GaIn2Sc3N6 (P-3m1), neutral Sc-site vacancy (site 2 of 2), pure-element reservoirs, 36-atom supercell by MACE-MPA-0 (machine-learned potential) → formation energy 6.49 eV
ordered Au2Zn0.5Cd0.5SiSe4 (Pm) by B1WC → computed band gap 1.73 eV
CrMo2 (P-3m1) by r2SCAN meta-GGA → formation energy 0.19 eV per atom
ordered Hf0.5Ti1.5NbC3 (C2/m), Si substitutional on C (site 2 of 2), 1/18 substitution by HSE06 hybrid DFT (remark: doubtful: it includes the strain energy of another functional's geometry) → substitution energy 3.36 eV
GaNi2V (Fm-3m), (110) slab, film thickness 6.1 Å by DFT-LDA (remark: doubtful: it includes the strain energy of another functional's geometry) → surface energy 2.44 J/m²
ordered In0.25Ga0.75Se0.75S0.25, two-dimensional structure by HISS (remark: doubtful) → electron affinity 3.61 eV
IrBaCsH6 (F-43m) by vdW-DF → electron effective mass 1.17 electron masses
Au3Cu2Ge (P4/mmm), Sb substituting for Ge, 1 in 4 by r2SCAN meta-GGA → lattice constant a 3.152 Å, lattice constant c 9.701 Å, mean distance from the doped site to its 14 nearest neighbours 3.082 Å, change in volume per atom 2.248 %
TiHfN (C2/m) by SevenNet-l3i5 (machine-learned potential) → bulk modulus 165 GPa
Sn3CuAu2 (P6322), (11-20) slab, film thickness 7.4 Å by r2SCAN meta-GGA → surface energy 0.71 J/m²
Zr3Mg (P4/mmm), neutral Zr-site vacancy (next to 12 Zr), calculated in a cell of 36 atoms by GGA-PBEsol → density of states within about 0.4 eV of the Fermi level 1.029 states/eV per atom
VPd (P4/nmm), (001) surface, 11.9 Å film by HSE06 hybrid DFT → computed band gap 0.00 eV